Q: What does r2SCAN+rVV10 give for the etch step (*Si)(*SiH)SiI2 + I(g) → (*SiH)SiI3 + *Si• (I• breaking the Si-Si back bond; once the site has reacted with 1 HI) on Si(110), with one H on each top Si atom (1.25 nm² cell)?
A: The length of the Si–I bond formed in the reaction, in the product geometry is 2.46 Å.